Crystal, Symmetry, System, Functional, Remark, a_iso(⁹¹Zr) [MHz]
monoclinic ZrO2, P21/c, "Be on Zr's site, charge -1, spin 1/2, about C1 symmetry, nucleus: Zr with 7 O at 2.03 to 2.38 Å, 2.12 Å from the atom with the most spin", PBEsol on HSE06 geometries, this charge is never the stable one; the isotropic part is numerically unsure by about 3 MHz; the isotropic part lacks core polarization, 14.6